First-principles data

ZrHf3C2N2 [No. 99], neutral Hf-site vacancy (V_Hf) (site 3 of 3), 32-atom supercell, referenced to the pure elements
functional: LDA
remark: doubtful: it includes the strain energy of another functional's geometry
defect formation energy: 5.14 eV

W2GeSi3 [No. 11], (010) slab, 9.1 Å thick
functional: HSE06
calculated band gap: 0.00 eV

MgCa2Se3 [No. 71], S at the Se position (S_Se) (site 2 of 2), 1-in-15 replacement
functional: LDA
remark: doubtful: it includes the strain energy of another functional's geometry
substitution energy: -0.45 eV

AuCuIn2Sn4 [P3m1], neutral Sn-on-Cu antisite, 32-atom cell, from the pure elements
functional: PBEsol
defect formation energy: 0.31 eV

Rb2PdSSe [Cmc21], (100) surface, 7.4 Å film
functional: HSE06
calculated smallest direct gap: 1.409 eV

Sn2Al3CoY3 [No. 157]
functional: PBEsol
lattice constant a: 7.146 Å
lattice constant c: 4.226 Å

Ca5Mg [P4/mmm], (110) surface, 5.6 Å film
functional: rMS-RPBEl
remark: doubtful: it includes the strain energy of another functional's geometry
surface energy: 0.46 J/m²

AlW, slab model of the (001) surface, thickness of about 11 Å, with substitution of the outermost Al by Ga
functional: r2SCAN
calculated band gap: 0.00 eV

Co4YBaP4 [No. 123], (101) slab, 10.6 Å thick
functional: r2SCAN
work function: 4.41 eV

ZrTi5C6 [P-3m1]
functional: mBEEF
density of states within about 0.4 eV of the Fermi level: 0.140 states/eV per atom

In4CdSb4S [No. 160], (11-20) slab, 9.1 Å thick
functional: SG4
remark: doubtful: it includes the strain energy of another functional's geometry
surface energy: 0.34 J/m²

Cd5S4Te [No. 119], (100) slab, 6.3 Å thick
functional: HSE12
calculated smallest direct gap: 2.216 eV
measured: CdS0.8Te0.2 (alloy, wurtzite, P63mc): optical gap = 2.0 eV (film, direct allowed transition, optical transmission)

BaSrPdAg [F-43m]
functional: HSEsol
density of states within about 0.4 eV of the Fermi level: 0.469 states/eV per atom

BiSnInMg [No. 99], (110) slab, 12.2 Å thick
functional: r2SCAN+SOC
remark: doubtful: it includes the strain energy of another functional's geometry
surface energy: 0.34 J/m²

Zn3HfMg2 [No. 123]
functional: HSE06
remark: doubtful: it includes the strain energy of another functional's geometry
energy of formation: -0.11 eV per atom

La4YGa5 [P4/mmm], (101) surface, 3.6 Å film
functional: PET-OMat-S (machine-learned potential)
surface energy: 0.93 J/m²

CsH4MnO2F4 [No. 15], neutral F-site vacancy (V_F) (site 2 of 2), 24-atom supercell, referenced to the pure elements
functional: SCAN+rVV10
remark: doubtful: it includes the strain energy of another functional's geometry
defect formation energy: 3.85 eV

GaCuMg2Se4 [No. 121], Cl at the Se position (Cl_Se), 1-in-20 replacement
functional: HSE06
calculated widest gap near the Fermi level: 1.148 eV
calculated gap between filled and empty levels: 0.661 eV
net spin moment of the cell: 1 μB
largest spin moment on one atom: 0.273 μB

Pt2MoSiGe2 [No. 26]
functional: HSE06
density of states within about 0.4 eV of the Fermi level: 0.181 states/eV per atom

GaPtZr4 [No. 124], (101) slab, 6.3 Å thick
functional: PET-OMat-S (machine-learned potential)
surface energy: 1.62 J/m²

SnCd2Se4 [No. 82], vanadium at the Sn position, 1-in-5 replacement
functional: TASK
net spin moment of the cell: 1 μB
largest spin moment on one atom: 1.420 μB

MgGa2SnN4 [Pm], neutral Ga vacancy (site 2 of 2), 32-atom cell, from the pure elements
functional: MACE-MPA-0 (machine-learned potential)
defect formation energy: 7.01 eV

Al2U3Si3 [No. 108]
functional: MS0
remark: doubtful: the result may owe much to the strain of another method's geometry
spin polarisation near the Fermi level: 19.30 %
largest spin moment on one atom: 1.732 μB

KCO2H [Cmcm], (100) surface, 11.7 Å film
functional: HSE06
calculated smallest direct gap: 6.281 eV